At the HSE06 level, ZnAu<sub>2</sub>Ni in Fm-3m, #225 shows a calculated E<sub>g</sub> of 0.00 eV.
At the PBEsol level, zinc sulfide in P3m1, #156 shows a calculated smallest direct gap of 2.118 eV. When ZnS (cubic, F-43m) is measured, the band gap is 3.68 eV (298 K).
According to HSE12s+SOC, Ga<sub>2</sub>Au<sub>2</sub>CaSr in P-3m1, #164 has a N(E) within ~0.2 eV of E<sub>F</sub> of 0.471 states/eV per atom.
According to DD-PBE0, RbGeSbBr<sub>6</sub> in P312, #149 (-1% uniaxial strain along [0001]) has a calculated E<sub>g</sub> of 4.17 eV.